rev-vdW-DF2 on r²SCAN+rVV10 geometries gives Cs adatom on a free-standing graphene sheet with a C monovacancy edged by 3 N dopants, one on each rim site (remark: not checked against measurements; assumes that the spin changes freely) a barrier to pass through the sheet from where it lands of 10.97 eV.
HSE06+rVV10 on r²SCAN+rVV10 geometries predicts that Ca single atom + V_Se(top) in free-standing GaSe monolayer (remark: not checked against measurements; from below, a trap on the path costs more to leave) has a barrier to pass through the sheet from where it lands (from above) of 1.19 eV and a barrier to pass through the sheet from where it lands (from below) of 0.85 eV.
r²SCAN+rVV10 predicts that one Cr atom on free-standing single-layer 1H-MoS2 with a lone substitutional Nb on one Mo position (remark: not checked against measurements; assumes that the spin changes freely) has a barrier to pass through the sheet from where it lands of 4.22 eV.
RPBE on rev-vdW-DF2 geometries gives one zirconium atom on an unsupported 1H-NbS2 monolayer with a pair of sulfur vacancies stacked directly above one another in the two faces (remark: not checked against measurements) a barrier to pass through the sheet from where it lands of 1.92 eV.
RPBE on r²SCAN+rVV10 geometries predicts that one Li atom on free-standing monolayer 1H-MoSe2 with one Se vacancy in the upper face (remark: not checked against measurements; the top is a crossing of two electronic states) has a barrier to pass through the sheet from where it lands (from above) of 3.76 eV and a barrier to pass through the sheet from where it lands (from below) of 3.36 eV.
r²SCAN+rVV10 gives Ag (single atom) / free-standing pristine 1L 1T-SnS2 (remark: not checked against measurements) a barrier to pass through the sheet from where it lands of 2.78 eV.
HSE06+rVV10 on r²SCAN+rVV10 geometries gives Mg (single atom) / free-standing pristine 1L 1H-WSe2 (remark: not checked against measurements) a barrier to pass through the sheet from where it lands of 3.74 eV.
rev-vdW-DF2 on r²SCAN+rVV10 geometries gives one In atom on free-standing monolayer 1T-HfSe2 with one Se vacancy in the upper face (remark: not checked against measurements; assumes that the spin changes freely) a barrier to pass through the sheet from where it lands (from above) of 2.80 eV and a barrier to pass through the sheet from where it lands (from below) of 2.67 eV.
HSE06+rVV10 on r²SCAN+rVV10 geometries predicts that one Rh atom on free-standing pristine monolayer GaSe (remark: not checked against measurements; a trap on the path costs more to leave) has a barrier to pass through the sheet from where it lands of 0.01 eV.
HSE06+rVV10 on r²SCAN+rVV10 geometries predicts that one Ag atom on free-standing pristine monolayer 1H-MoS2, at 4% biaxial tension (remark: not checked against measurements) has a barrier to pass through the sheet from where it lands of 3.12 eV.
HSE06+rVV10 on r²SCAN+rVV10 geometries predicts that one Cr atom on suspended graphene containing a single C vacancy (remark: not checked against measurements; leaving the opening costs more) has a barrier to pass through the sheet from where it lands of 3.40 eV.
r²SCAN+rVV10 predicts that one Sb atom on free-standing monolayer 1H-MoS2 with Re in place of one Mo (remark: not checked against measurements; a trap on the path costs more to leave) has a barrier to pass through the sheet from where it lands of 5.72 eV.
r²SCAN+rVV10 predicts that a pristine free-standing hexagonal SiO2 bilayer with one B atom on it (remark: r2SCAN+rVV10 missed the one such barrier measured) has a barrier to pass through the sheet from where it lands of 0.20 eV, an energy relative to the free atom (at the transition state for passing through) of -0.05 eV and a barrier to pass through the sheet from its deepest site of 0.37 eV.
RPBE on r²SCAN+rVV10 geometries gives one Li atom on free-standing graphene with a four-atom hole (one C and its three neighbours) whose 6 rim atoms each carry one H (remark: not checked against measurements) a barrier to pass through the sheet from where it lands of 0.57 eV.
RPBE on r²SCAN+rVV10 geometries gives one Mn adatom on free-standing graphene with a V2(H)4 divacancy, i.e. one H bonded to each of the 4 rim atoms (remark: not checked against measurements; a trap on the path costs more to leave; assumes that the spin changes freely) a barrier to pass through the sheet from where it lands of 0.29 eV.
RPBE on r²SCAN+rVV10 geometries predicts that Bi on free-standing graphene with a quadruple vacancy formed by removing one C and its three nearest neighbours (remark: not checked against measurements; assumes that the spin changes freely) has a barrier to pass through the sheet from where it lands of 2.94 eV.
rev-vdW-DF2 on r²SCAN+rVV10 geometries gives one Ag atom on free-standing monolayer h-BN with a four-atom hole (one B and its three neighbours) (remark: not checked against measurements; leaving the opening costs more) a barrier to pass through the sheet from where it lands of 0.11 eV.
RPBE on r²SCAN+rVV10 geometries predicts that one Mg atom on a free-standing trigonal-prismatic (1H) MoSe2 monolayer with two adjacent Se top-bottom pairs missing (remark: not checked against measurements; assumes that the spin changes freely; leaving the opening costs more) has a barrier to pass through the sheet from where it lands of 0.76 eV and a barrier to pass through the sheet from its deepest site of 0.92 eV.
r²SCAN+rVV10 gives one Cl atom on free-standing graphene with a single C vacancy (remark: r2SCAN+rVV10 missed the one such barrier measured; the atom probably desorbs more easily than it passes) a barrier to pass through the sheet from where it lands of 4.04 eV.
r²SCAN+rVV10 gives single W atom on S-deficient freestanding monolayer 1H-MoS2, two neighbouring S atoms removed from the top surface (remark: not checked against measurements; from below, a trap on the path costs more to leave; assumes that the spin changes freely; leaving the opening costs more) a barrier to pass through the sheet from where it lands (from above) of 2.90 eV and a barrier to pass through the sheet from where it lands (from below) of 0.05 eV.
RPBE on rev-vdW-DF2 geometries gives Ru/1H-TaS2 monolayer with one upper-face S monovacancy (one Ru atom, no substrate) (remark: not checked against measurements; a trap on the path costs more to leave; from below, a trap on the path costs more to leave) a barrier to pass through the sheet from where it lands (from above) of 1.94 eV and a barrier to pass through the sheet from where it lands (from below) of 1.48 eV.
r²SCAN+rVV10 on rev-vdW-DF2 geometries predicts that one gallium atom on an unsupported 1H-NbS2 monolayer with a pair of sulfur vacancies stacked directly above one another in the two faces (remark: not checked against measurements; noisy, as this method makes the sheet falsely magnetic) has a barrier to pass through the sheet from where it lands of 1.45 eV.
rev-vdW-DF2 on r²SCAN+rVV10 geometries predicts that Na/1H-MoSe2 monolayer with one upper-face Se monovacancy (one Na atom, no substrate) (remark: not checked against measurements) has a barrier to pass through the sheet from where it lands (from above) of 5.59 eV and a barrier to pass through the sheet from where it lands (from below) of 5.07 eV.
rev-vdW-DF2 on r²SCAN+rVV10 geometries predicts that one W atom on free-standing graphene with a trivacancy (remark: not checked against measurements; may not be converged; leaving the opening costs more) has a barrier to pass through the sheet from where it lands of 0.33 eV.
RPBE on r²SCAN+rVV10 geometries predicts that single Ta atom on freestanding 1T-ZrS2 monolayer with one S vacancy in the top S layer (remark: not checked against measurements; may not be converged; a trap on the path costs more to leave) has a barrier to pass through the sheet from where it lands (from above) of 1.08 eV and a barrier to pass through the sheet from where it lands (from below) of 1.93 eV.
r²SCAN+rVV10 predicts that one Mn atom on free-standing monolayer 1H-WSe2 with two neighbouring Se vacancies in the upper face (remark: not checked against measurements) has a barrier to pass through the sheet from where it lands (from above) of 3.23 eV and a barrier to pass through the sheet from where it lands (from below) of 1.01 eV.
RPBE on r²SCAN+rVV10 geometries predicts that one Ir atom on free-standing pristine monolayer 1T-HfSe2 (remark: not checked against measurements) has a barrier to pass through the sheet from where it lands of 1.17 eV.
r²SCAN+rVV10 on rev-vdW-DF2 geometries gives one Ti atom on free-standing monolayer 1H-NbS2 with one S vacancy in the upper face (remark: not checked against measurements; noisy, as this method makes the sheet falsely magnetic) a barrier to pass through the sheet from where it lands (from above) of 1.50 eV and a barrier to pass through the sheet from where it lands (from below) of 2.12 eV.
HSE06+rVV10 on r²SCAN+rVV10 geometries predicts that isolated Sb atom on suspended pristine graphene (remark: not checked against measurements; assumes that the spin changes freely) has a barrier to pass through the sheet from where it lands of 11.94 eV.
rev-vdW-DF2 on r²SCAN+rVV10 geometries gives Ir/1H-WSe2 monolayer with one upper-face Se monovacancy (one Ir atom, no substrate) (remark: not checked against measurements; from below, a trap on the path costs more to leave) a barrier to pass through the sheet from where it lands (from above) of 3.35 eV and a barrier to pass through the sheet from where it lands (from below) of 0.23 eV.
RPBE on r²SCAN+rVV10 geometries predicts that one Ti atom on free-standing monolayer 1H-MoS2 with O in place of both S atoms of one column (remark: not checked against measurements; a trap on the path costs more to leave; assumes that the spin changes freely) has a barrier to pass through the sheet from where it lands of 2.43 eV.
RPBE on r²SCAN+rVV10 geometries predicts that one Ir atom on free-standing pristine monolayer InSe (remark: not checked against measurements; a trap on the path costs more to leave) has a barrier to pass through the sheet from where it lands of 0.82 eV.